Calculated properties

Q: What does HSE06-D3(BJ)//r²SCAN+rVV10 give for the reaction O-H* + SiH2(NHtBu)2 → O-SiH2(NHtBu)* + tBuNH2 (first ligand exchange) on hydroxylated α-Al2O3(0001) surface (15.3 bridging OH nm⁻²) (surface supercell of 1.37 nm²) (remark: r2SCAN+rVV10 missed its lab check on barriers; a higher saddle may lie on the way)?
A: The activation energy with respect to the adsorbed reactant is 0.99 eV, the apparent activation energy (TS relative to the separated reactants) is -0.22 eV, the reverse barrier from the adsorbed products is 1.28 eV and the overall reaction barrier, maximum energy rise from any state to a subsequent state, including product desorption is 0.99 eV.

Task: estimate the HSE06-D3(BJ)//r²SCAN+rVV10 result for the reaction Ge2H6(g) → GeH3* + GeH3* (dissociative adsorption; the two halves go to facing atoms of two dimer rows) at whichever two nearby dimer atoms give the lowest path (bare Si and bare Si) on clean Si(001)-(2×1) under +1.5% biaxial strain (surface supercell of 2.44 nm²) (remark: r2SCAN+rVV10 missed its lab check on barriers; a barrierless path may exist; a spin crossing wasn't calculated; the path was followed in a higher electronic state).
Answer: activation energy with respect to the adsorbed reactant 0.36 eV, apparent activation energy (TS relative to the separated reactants) -0.26 eV, reverse barrier 2.22 eV and overall activation energy, largest rise from any state to a later one 0.36 eV

Q: What does RPBE//r²SCAN+rVV10 give for the reaction C4H10O3P* → C4H9* + HO3P* at a full inhibitor layer of butylphosphonic acid (bound by BuPO3H2 → PC4H10O3* + ½ H2; 5.9 per nm²) on clean Mo(110) surface (supercell area of 1.54 nm²) (remark: r2SCAN+rVV10 missed its lab check on layers' densities and losses; a lower path may exist; a structure isn't fully relaxed; other bonds change too)?
A: The Ea is 5.75 eV.

Q: What does optB88-vdW//r²SCAN+rVV10 give for the reaction [C2H3O2]* + MoF6 → F* + [C2H3O2]MoF5* at a full inhibitor layer of acetic acid (bound by AcOH → C2H3O2* + ½ H2; 5.6 per nm²) on bare TiN(100) (1.78 nm² cell) (remark: not checked against measurements; from a constrained structure, not a true saddle; its electronic state is in doubt; the adsorbed precursor is ionized, so this holds only at about one per cell)?
A: The energy barrier with respect to the adsorbed state is 0.83 eV.

Q: What does r²SCAN on r²SCAN+rVV10 geometries give for the reaction Ga-O + H2O → Ga-OH + H-O of one molecule with one Ga-O bond in amorphous Ga2O3 (at one 1.84 Å bond picked as typical, with the attacked Ga bonded to 5 O, and the leaving O to 3 Ga at angles of 99° and 129° to the bond) (remark: barely checked against measurements; a learned potential made the glass; other bonds change too; probably about 0.2 eV too low, to judge by coupled cluster on molecules; the search is unsure in glasses with a metal; includes the molecule's move from another atom, where it may react more easily; the attacked bond doesn't fully break)?
A: The E_act with respect to the molecule's most favorable state next to the bond is 1.85 eV.

Q: What does ωB97M-V//r²SCAN+rVV10 give for the reaction OH* + BuSH → SBu* + H2O (BuSH = butanethiol) on GaN(0001) with every outermost Ga atom capped, 75% by OH and 25% by H2O (supercell area of 1.05 nm²) (remark: r2SCAN+rVV10 missed its lab check on barriers; a lower path may exist; other bonds change too; the polar slab has an unscreened field; the slab has a lower form)?
A: The energy barrier with respect to the adsorbed state is 1.34 eV and the apparent barrier (transition state vs. separated reactants) is 0.73 eV.

Task: estimate the rev-vdW-DF2//r²SCAN+rVV10 result for the reaction CHO2* + H2O → HCOOH + OH* at a full inhibitor layer of HCOOH (bound by HCOOH + OH* → CHO2* + H2O; 4.1 per nm²) on amorphous SiO2 with 4.1 OH per nm² (1.45 nm² cell) (remark: r2SCAN+rVV10 missed its lab check on layers' densities and losses; one patch of a glass that a learned potential made; the reference surface relaxed to a lower form; the slab has a lower form).
Answer: energy barrier with respect to the adsorbed state 0.33 eV, apparent barrier (transition state vs. separated reactants) -0.18 eV, final-state energy with products adsorbed, relative to reactants at infinite separation -0.74 eV, energy of the separated products relative to the separated reactants -0.30 eV and energy of desorption of the volatile product 0.44 eV

Q: What does ωB97M-V//r²SCAN+rVV10 give for the reaction C4H9O2* + H2 → C4H10O2 + H* at a full inhibitor layer of butanal (bound by butanal + H* → C4H9O*; 3.0 per nm²) on hydroxylated m-ZrO2(-111) with 4.5 × 10¹⁴ bridging OH/cm² (supercell area of 1.33 nm²) (remark: r2SCAN+rVV10 missed its lab check on layers' densities and losses; the reference surface relaxed to a lower form)?
A: The energy barrier with respect to the adsorbed state is 1.43 eV, the apparent barrier (transition state vs. separated reactants) is 1.29 eV, the final-state energy with products adsorbed, relative to reactants at infinite separation is 1.09 eV, the energy of the separated products relative to the separated reactants is 2.67 eV and the energy of desorption of the volatile product is 1.58 eV.